{"compound": "RhNiAl2", "space_group": "No. 123", "system": "substitutional Fe impurity at the Al site (Fe_{Al}) (site 1 of 2), 1 in 12", "method": "HSE06", "remark": "doubtful: it includes the strain energy of another functional's geometry", "substitutional energy [eV]": 1.0}
{"compound": "HfTiN", "space_group": "No. 156", "system": "neutral Hf vacancy (V_{Hf}), 27-atom cell", "method": "SG4", "electronic density of states near the Fermi level (within about 0.4 eV) [states/eV per atom]": 0.773}
{"compound": "Zr4AgZn", "space_group": "No. 123", "method": "r2SCAN", "electronic density of states near the Fermi level (within about 0.4 eV) [states/eV per atom]": 0.716}
{"compound": "LiMoOsAl", "space_group": "No. 216", "method": "HSE06", "electronic density of states near the Fermi level (within about 0.4 eV) [states/eV per atom]": 0.098}
{"compound": "Au6AgSn8", "space_group": "No. 148", "system": "(0001) surface, 12.5 Å film", "method": "r2SCAN", "workfunction [eV]": 4.2}
{"compound": "NbW2C3", "space_group": "No. 187", "system": "substitutional B impurity at the C site (B_{C}) (next to 6 W), 1 in 12", "method": "HSE06", "substitutional energy [eV]": 1.0}
{"compound": "Co2B", "space_group": "I4/mcm", "method": "MACE-MPA-0 (machine-learned potential)", "enthalpy of formation [eV per atom]": -0.3}
{"compound": "TaWMo4", "space_group": "No. 65", "system": "(100) surface, 6.7 Å film", "method": "PBEsol", "electronic density of states near the Fermi level (within about 0.2 eV) [states/eV per atom]": 1.081}
{"compound": "ordered In0.25Ga0.75Te0.25Se0.75", "space_group": "No. 1", "system": "neutral Ga vacancy (V_{Ga}) (site 1 of 6), 32-atom cell", "method": "r2SCAN+D3(BJ)", "average outward movement of the atoms coordinating the defect site [Å]": -0.213, "largest host-atom relaxation distance [Å]": 1.343}
{"compound": "TiCu3Zn4", "space_group": "No. 123", "method": "optB86b-vdW", "electronic density of states near the Fermi level (within about 0.4 eV) [states/eV per atom]": 0.489}
{"compound": "Sc3Pt2Au", "space_group": "No. 123", "system": "neutral Au on the Sc site (Au_{Sc}) (8-fold site), 24-atom cell", "method": "r2SCAN", "average outward movement of the atoms coordinating the defect site [Å]": 0.109, "largest host-atom relaxation distance [Å]": 0.223}
{"compound": "ScPdSn", "space_group": "No. 190", "method": "vdW-DF3-opt2", "remark": "doubtful", "electronic density of states near the Fermi level (within about 0.4 eV) [states/eV per atom]": 0.431}